LaSrPSe [R3m, no. 160], neutral Sr-on-La antisite, 28-atom supercell, referenced to the pure elements
functional: DFT-PBEsol
defect formation enthalpy ΔH_f: 1.7 eV

PtHf2Se4Te2 [Cm, no. 8]
functional: PET-MAD-S 1.6+D3(BJ) (machine-learned potential)
heat of formation: -1.0 eV per atom

GaCrTaC [P-6m2, no. 187], Zr substituting for Ta, 1 in every 8 substituted
functional: hybrid DFT (HSE06)
near-Fermi-level density of states (DOS, window half-width ≈ 0.4 eV): 0.276 states/eV per atom
spin polarization near the Fermi level: 34.19 %
total magnetic moment per cell: 17.11 Bohr magnetons
max. atomic spin moment m_s: 2.398 Bohr magnetons

Sn2TlBr5 [Fmmm, no. 69], Ge substituting for Sn, 1 in every 8 substituted
functional: DFT (LDA)
remark: doubtful: the cells may differ in a second way, such as a distortion that only some of them made, so their differences needn't come from the stated change
computed largest energy gap near the Fermi level: 2.289 eV
computed HOMO-LUMO energy gap ΔE_HL: 2.289 eV

V2Zr3HfN6 [P-1, no. 2]
functional: r²SCAN+rVV10
near-Fermi-level density of states (DOS, window half-width ≈ 0.4 eV): 0.465 states/eV per atom

ZnCd2MgO4 [C2/m, no. 12]
functional: DFT (LDA)
computed largest energy gap near the Fermi level: 0.552 eV
computed HOMO-LUMO energy gap ΔE_HL: 0.552 eV

indium(III) phosphide (InP) [P42/mnm, no. 136], (001) facet, 14.6 Å thick
functional: r²SCAN+D3(BJ)
specific surface energy: 0.8 J/m²
lab value: InP (F-43m): surface energy = 0.86 J/m² ((110) face, fracture surface energy)

Ga7P2As3Sb2 [R3m, no. 160]
functional: r²SCAN+rVV10
heat of formation: -0.3 eV per atom